Simulation summary

| compound | symmetry | system | method | remark | result |
|---|---|---|---|---|---|
| As3 Ge3 La10 | P6̄2m | substitutional lead on the germanium site, substituted fraction x = 1/6 | r2SCAN+rVV10+SOC | - | DOS within ~0.4 eV of EF 0.907 states/eV per atom |
| Al4 Ga3 P7 | R3 | neutral phosphorus on the aluminum site (site 2 of 2), periodic cell with 28 atoms | DSH | - | computed widest gap in the density of states around EF 1.395 eV; computed E_LUMO − E_HOMO 0.750 eV |
| Rh3Cu | R-3m | (11-20) surface, 5.3 Å film | r2SCAN+SOC | doubtful: it includes the strain energy of another functional's geometry | surface energy σ 2.55 J/m2 |
| Ir2 La5 O12 | C2/m | substitutional tin on the iridium site, substituted fraction x = 1/4 | DFT (r2SCAN) | - | cell length a 12.94 angstrom; unit cell dimension b 6.197 angstrom; lattice parameter c 7.702 angstrom; mean dopant-site bond length (CN = 6) 2.078 angstrom; volumetric strain based on volume per atom 0.766 % |